ωB97M-V/SMD//B3LYP-D4 run on the first intermediate in the aqueous cleavage of the Si-O bond of Si(OSiH3)(OH)2-OSiH3 (a cluster model of SiO2) by acid hydrolysis with H3O⁺, 6 further explicit waters, etchant at 1 mol/L, associative path; at this point: adduct finished: Wiberg bond index of the Si–O bond to the leaving group = 0.57, partial charge on the central Si from IAO population analysis = 1.87 e, leaving-oxygen IAO charge = -1.01 e
ωB97M-V/SMD//B3LYP-D4 run on second transition state in the aqueous cleavage of the Si-O bond of Si(OH)3-OGe(OH)3 (a cluster model of SiGe's oxide) by HF2⁻ with NH4⁺, 3 further explicit waters, etchant at 1 mol/L, its parts already together, associative path; at this point: H transfer finished: Wiberg bond index of the Si–O bond to the leaving group = 0.44, partial charge on the central Si from IAO population analysis = 1.92 e, leaving-oxygen IAO charge = -0.87 e
ωB97M-V/SMD//B3LYP-D4 run on fourth transition state in the aqueous cleavage of the Si-O bond of SiF3-OSiH3 (a cluster model of SiO2) by F⁻, 2 further explicit waters, etchant at 1 mol/L, associative path; at this point: Si-O breaks finished: Wiberg bond index of the Si–O bond to the leaving group = 0.09, partial charge on the central Si from IAO population analysis = 2.02 e, leaving-oxygen IAO charge = -0.90 e
ωB97M-V/SMD//B3LYP-D4 run on intermediate in the aqueous cleavage of the Si-O bond of Si(OH)3-OC(O)CH3 (a cluster model of deposited SiO2) by HF2⁻, 3 further explicit waters, etchant at 1 mol/L, associative path; at this point: adduct finished: Wiberg bond index of the Si–O bond to the leaving group = 0.42, partial charge on the central Si from IAO population analysis = 1.91 e, leaving-oxygen IAO charge = -0.66 e, Wiberg bond order (WBO) of the new silicon–fluorine bond = 0.50
ωB97M-V/SMD//B3LYP-D4 run on the second transition state in the aqueous cleavage of the Si-O bond of Si(NH2)2(OH)-OSiH3 (a cluster model of silicon oxynitride) by OH⁻ with N(CH3)4⁺, 3 further explicit waters, etchant at 1 mol/L, its parts already together, associative path; at this point: Si-O breaks finished: Wiberg bond index of the Si–O bond to the leaving group = 0.19, partial charge on the central Si from IAO population analysis = 1.82 e, leaving-oxygen IAO charge = -1.08 e